Within HSE06 on r2SCAN geometries, an In atom (neighbours O at 2.04, 2.12, 2.23, 2.25 and 2.46 Å; H at 1.96 Å; nearest metal Ga at 3.00 Å; 1.96 Å from the defect) at interstitial H (charge -1; as H on metal; nearest metals In at 2.0 Å, In at 2.0 Å, In at 2.8 Å, In at 2.9 Å and In at 3.0 Å) in amorphous mixed oxide of indium, gallium and zinc in the atomic proportions 3:1:1 (remark: such values missed their lab check, which had only other elements; a learned potential made the glass; usually not the lowest form at this charge; includes a lasting rearrangement of the glass; the sign means little, as η is near 1) is found to have a ¹¹⁵In NMR quadrupolar coupling parameter C_Q of -297 MHz and an EFG asymmetry parameter η of 0.94. The reaction Hf(NMe2)4 → Hf(NMe2)3* + NMe2* (Hf(NMe2)4 = tetrakis(dimethylamido)hafnium) on clean (100)-oriented TiN surface (1.16 nm² cell) was studied in RPBE//r2SCAN+rVV10 (remark: r2SCAN+rVV10 missed its lab check on barriers; crowded by its periodic images), where its energy barrier with respect to the adsorbed state equals 1.39 eV and its transition-state level, with the zero of energy at the separated reactants equals 2.07 eV. Within r2SCAN on HSE06 geometries, the nitrogen–oxygen complex (N_C–O_i) in 4H-silicon carbide (4H polytype, charge 0, spin 1/2, on the quasi-cubic site of C, about Cs symmetry, nucleus: Si with 1 O at 1.62 Å, 2 C at 1.85 Å and 1 N at 1.95 Å, with the most spin) (remark: this charge is never the stable one) is found to have a Voronoi spin population of the atom of 0.283 electrons. A Si atom (in H4NSi3; bonded to 2 H and N, and to Ru of the surface) of reacted trisilylamine (split into H4NSi3 (on Al and Ru) and 5 × H (on Ru)) on RuAl(110) (clean surface) (coverage 1.00 per nm²) was studied in RPBE ΔSCF on r2SCAN+rVV10 geometries (remark: its lab check passed, but had no case like this; other products may be lower), where its silicon 2p3/2 electron binding energy below the Fermi level after calibration against a single experimental peak equals 99.40 eV. NiCuSb2 [P-3m1] (r2SCAN structure) was studied in DFT (r2SCAN), where its ⟨v_F⟩ equals 9.19 ×10⁵ m/s. TiO2 in the rutile structure with Y on 2 of the Ti sites and 1 O site left vacant in 8 formula units (lowest arrangement found, (110) film clamped to the lattice of RuO2, space group Cm, the ideal rutile cell's axes a ≤ b) was studied in r2SCAN+rVV10 (remark: not checked against measurements; the rutile cell is partly reconstructed; for one orientation of the dopants; the cell is polar, so this may be a frozen ferroelectric's response; undoped rutile TiO2 comes out much too soft; includes local shifts around the defects), where its ionic contribution to the polarization based on formal charges equals 1.5 μC cm⁻². Within hybrid DFT (HSE06), a magnesium atom occupying an aluminum lattice site in ordered In0.125Al0.875N [#8] (an ordered alloy, on the 2a site with 4 N neighbours at a mean 1.91 Å) is found to have a distance between Mg and its nearest neighbor N in the -1 charge state of 2.03 Å and a displacement of Mg from the lattice site in charge state -1 of 0.01 Å. The reaction C3H8ClSi* + H2O → SiMe3Cl + OH* at a full inhibitor layer of chlorotrimethylsilane (bound by SiMe3Cl → SiC3H8Cl* + ½ H2; 1.9 per nm²) on bare Ru(0001) (1.57 nm² cell) was studied in r2SCAN+rVV10 (remark: this method missed its lab check on layers' densities and losses; a barrierless path may exist; other bonds change too; some of the layer's molecules broke further as it was packed; the reference surface relaxed to a lower form; the surface rearranged as it relaxed), where its maximum activation energy from any minimum along the reaction path equals 0.69 eV. Within r2SCAN-D4//ωB97X-D3(BJ), the gas-phase dissociative electron attachment e⁻ + SbMe2(iPr) → SbMe(iPr) + CH3⁻ (remark: not checked against measurements) is found to have a 0 K thermochemical threshold energy of 2.44 eV. a single Ge-for-Si substitution 2.3 Å deep in the Mo/Si-terminated (110) slab of tetragonal MoSi2 was studied in RPBE on rescaled rev-vdW-DF2 geometries (remark: the same calculation in rev-vdW-DF2 missed its lab check on pure metals), where its substitution energy of Ge for Si relative to bulk Ge and bulk Si equals 0.77 eV and its E_seg (vs. equivalent site 4.5 Å deep, negative when this site is preferred) equals 0.06 eV. A surface Rh atom (bonded to H and 9 Rh, and to Si of the adsorbate; 0.1 Å above the adsorbate-free surface's top heavy atom; one of 3 alike) beside reacted SiH3(NiPr2) (split into C6H14NSi (on Rh) and 3 × H (on Rh)) on bare Rh(111) surface (coverage 1.01 per nm²) was studied in r2SCAN ΔSCF on r2SCAN+rVV10 geometries (remark: its lab check passed, but had no case like this; other products may be lower), where its rhodium 3d5/2 electron binding energy below the Fermi level after calibration against a single experimental peak equals 307.02 eV, its Rh 3d5/2 binding energy shift relative to the substrate peak equals -0.20 eV, its Rh 3d5/2 initial-state shift vs. the substrate line equals -0.45 eV and its screening component of the substrate-referenced rhodium 3d5/2 binding-energy shift equals 0.25 eV. Within r2SCAN with HSE06 band edges, a silver interstitial defect in A-lanthanum oxide (remark: a further charge may be stable; a lower state may be missing) is found to have a maximum stable charge state, q_max of 3 e and a lowest thermodynamically stable charge state of -1 e. Within DFT (PBEsol), the bcc Mo(001) / 6.7 O atoms per nm² / bcc Mo(001) junction (listed from the bottom up, close-packed rows parallel) (remark: the same calculation in r2SCAN missed its lab check; an idealized interface) is found to have a minimum work of separation of 4.32 J m⁻². LuPdAl [P-62m] was studied in RPBE (remark: not checked against measurements; the lattice has imaginary phonons at 295 K in one or more functionals), where its total Fermi surface area, summed over both spins equals 23.5 Å⁻², its ⟨v_F⟩ equals 5.25 ×10⁵ m/s and its g(E_F), electronic density of states per atom at the Fermi level equals 0.618 states/(eV atom). Within DFT (PBEsol), w-GaN:Er with Er at 41.7% of cation sites (stress-free, one quasi-random Ga28Er20N48 cell) (remark: not checked against measurements) is found to have a cell length a of 3.437 Å and a c-axis lattice constant of 5.314 Å. Within r2SCAN+rVV10, a C atom (in C7H8OSi; bonded to 3 H and O) of the adsorbed product of the step O-H* + O-SiPh(OMe)2* → (O)2SiPh(OMe)* + MeOH (earlier: SiPh(OMe)3 binds at O-H and loses OMe as MeOH) on amorphous SiO2 with 4.1 OH per nm² (coverage 0.69 per nm²) (remark: one small patch, and a learned potential made the glass; the surface is metastable, as it has a lower form; the product may have lower forms) is found to have a r(C-H) of 1.09 Å, a r(C-O) of 1.44 Å and a height h above the top non-H atom of the adsorbate-free slab of 1.8 Å. Within RPBE-D3(0) on r2SCAN+rVV10 geometries, one chlorine atom on defect-free free-standing single-layer hexagonal BN (remark: r2SCAN+rVV10 missed the one such barrier measured; bonds of the sheet break open; the atom probably desorbs more easily than it passes; partly strain, at r2SCAN+rVV10's lattice constant) is found to have a through-sheet diffusion barrier measured from the landing position of 8.61 eV. Within rev-vdW-DF2, the splitting of SiH2OCH3* into CH3O* and SiH2* on the TaSi2(10-12) surface with silicon as the outermost layer (remark: not checked against measurements; the surface itself rearranges) is found to have a Δ_rE for separately adsorbed species of -0.18 eV. Within r2SCAN-D4/SMD//B3LYP-D4, the HF-aided aqueous reaction of water with the SiGe model cluster GeH2(SiH3)-SiH3 that breaks the Ge–Si bond (3 further explicit waters, etchant at 1 mol/L, direct path with no adduct) (remark: this method missed its lab check; ωB97M-V's barriers for Ge and SiGe are far above those from measured etch rates) is found to have a Δ‡G at 25 °C (greatest increase from the reactants or any preceding local minimum) of 177.2 kJ/mol and a per-bond log10 TST rate (rate in s⁻¹) for 1 M etchant at T = 25 °C of -18.3. An O atom (bonded to 2 Ga and 1 Zn; to 2 Ga and 2 Zn without the defect; 3.69 Å from the defect) at an O vacancy holding one H (charge +1; as H on metal; the missing O was bonded to 2 Ga and 1 Zn; nearest metals Ga at 1.8 Å, Zn at 1.9 Å, Zn at 2.5 Å, Ga at 3.2 Å and Zn at 3.6 Å) in amorphous Ga-Zn oxide (Ga:Zn = 1:2) was studied in DFT (r2SCAN) (remark: not checked against measurements; a learned potential made the glass; includes a lasting rearrangement of the glass; without the cell's charged background, about 0.2 eV higher per unit of positive charge; with the core hole its sign may differ), where its O 1s binding energy shift without final-state effects, relative to the O average in the defect-free film equals -0.01 eV and its initial-state contribution to the O 1s binding energy shift, referenced to the same atom with no defect present equals -0.22 eV. Within scalar-relativistic CCSD(T), the hydrogen–indium neutral-atom pair in isolation (lowest electronic state found, spin-unrestricted) (remark: unlike r2SCAN's) is found to have a number of excess majority-spin electrons at a distance of 0.7 Å of 0.00 and a number of excess majority-spin electrons at a distance of 0.8 Å of 0.00. A palladium atom occupying a hafnium lattice site in baddeleyite-type hafnium oxide (charge -2, atom: O with 1 Pd at 1.97 Å and 2 Hf at 1.99 to 2.12 Å, 2.0 Å from the defect) was studied in HSE06 ΔSCF on r2SCAN geometries (remark: such values missed their lab check), where its ΔE_B(O 1s) relative to the same site in the perfect lattice equals -0.56 eV and its O 1s XPS chemical shift vs. the mean of all oxygen sites in the defect-free crystal equals -0.82 eV. coherently strained Co on Ni(110) (1 monolayer) was studied in r2SCAN+rVV10 (remark: the program warned about an electronic state), where its workfunction equals 4.40 eV, its shortest distance between the first layer and substrate Ni atoms equals 2.37 Å, its QTAIM (Bader) charge per atom of the first layer equals 0.15 e, its absolute Hirshfeld spin moment per atom of the top layer equals 2.05 Bohr magnetons and its E_d − E_F of the surface layer equals -1.90 eV. the gas-phase reaction Zn(tBu)Cl → ZnHCl + Me2C=CH2 was studied in transition-state theory on CCSD(T)//PBE0-D3(BJ) (remark: not checked against measurements), where its log10[k∞(200 °C)/s⁻¹] equals -10.8, its log10[k∞(300 °C)/s⁻¹] equals -6.4 and its log10[k∞(400 °C)/s⁻¹] equals -3.4.